Computed values

1. As2Se3 (arsenic triselenide) [P21/c]: revPBE+D3(BJ) calculated bandgap energy 0.96 eV [experiment: optical gap = 2.0 eV (monoclinic, single crystal, 10 K, direct-transition fit to absorption edge)]
2. Mg2Hg2STe3 [Pmm2]: PBEsol calculated bandgap energy 0.36 eV
3. GeSb2SnTe5 [P1], P1 ordering, 44% unlike pairs: PBE calculated bandgap energy 0.00 eV
4. SSeW, nanosheet: HSE06 calculated bandgap energy 2.37 eV